DFT results

crystal & symmetry & system & method & density of states within about 0.4 eV of the Fermi level [states/eV per atom] \\
\hline
SrRh6SiAs3 & P-6m2 & neutral As vacancy, 33-atom cell & DFT-PBEsol & 0.461 \\
trigonal Al$_{2}$CoCuNi & P3m1, No. 156 & neutral interstitial cobalt, calculated in a cell of 30 atoms & WC & 0.624 \\
orthorhombic AgSn$_{4}$ & Ccce, No. 68 & - & vdW-DF & 0.497 \\
monoclinic MoSSe$_{9}$Ta$_{4}$ & Cm, No. 8 & - & HSE12 & 0.410 \\
monoclinic Sb$_{4}$Sn$_{3}$ & C2/m, No. 12 & substitutional bismuth impurity at the tin site (site 1 of 3), 1 in every 18 substituted & r2SCAN-L & 0.424 \\
monoclinic AlAsGa$_{3}$N$_{3}$ & Cm, No. 8 & substitutional indium impurity at the aluminum site (site 1 of 2), 1 in every 4 substituted & DFT-r2SCAN & 0.036 \\
hexagonal GaHf$_{5}$Sb$_{3}$ & P6$_{3}$/mcm, No. 193 & substitutional aluminum impurity at the gallium site, 1 in every 4 substituted & OFR2 & 0.413 \\
MgZrCu4 & F-43m & neutral Mg-on-Zr antisite, 24-atom cell & optB88-vdW & 0.474 \\